Simulation summary

r²SCAN+rVV10//rev-vdW-DF2 predicts that a COD overlayer on Ir(100) (1.86 nm² cell, cod: 1,5-cyclooctadiene) (remark: not checked against measurements; a forced packing, past saturation; may be too high, as it was run without spin) has a mean energy of adsorption per adsorbed species at 3.8 nm⁻² (more negative = stronger binding, zero = unbound) of -1.84 eV and a mean energy of adsorption per adsorbed species at 4.3 nm⁻² (more negative = stronger binding, zero = unbound) of -1.13 eV.
rev-vdW-DF2 predicts that θ-CuAl2(101) (Al/Cu termination) with a CO adlayer (1.41 nm² cell) (remark: not checked against measurements; the surface itself rearranges) has a mean energy of adsorption per adsorbed species at 8.5 nm⁻² (more negative = stronger binding, zero = unbound) of -0.81 eV, a mean energy of adsorption per adsorbed species at 10.7 nm⁻² (more negative = stronger binding, zero = unbound) of -0.75 eV and a mean energy of adsorption per adsorbed species at 12.8 nm⁻² (more negative = stronger binding, zero = unbound) of -0.68 eV.